Crystal, Case, Functional, Remark, "Relaxed depth of the Ar that stays below the host's highest atom, negative above it [Å]", Distance from the Ar that stays to the nearest O atom (after relaxing) [Å], "Number of unrestored bonds in the slab between the remaining atoms, after relaxing", "N_new, new bonds in the slab between remaining atoms after relaxing"
(101) face of α-cristobalite SiO₂ with 4.9 OCH₃ per square nanometre, "one impact of a neutral 25 eV Ar atom, incident along the normal, on a line that passes 2.00 Å from H 1.9 Å above the top and 1.51 Å from H 0.6 Å above the top, slab at 0 K", r2SCAN molecular dynamics, "not checked against measurements; one trajectory, not a mean", 3.5, 2.58, 0.00, 0.00